Task: estimate the r2SCAN on HSE06 geometries result for the strontium-copper pair (Sr_Hf–Cu_i) in monoclinic HfO2 [P2_1/c, monoclinic] (charge +2, spin 1/2, about C1 symmetry, nucleus: Hf with 7 O at 2.01 to 2.33 Å, 2.08 Å from the atom with the most spin).
Answer: Voronoi atomic spin population ρ -0.012 electrons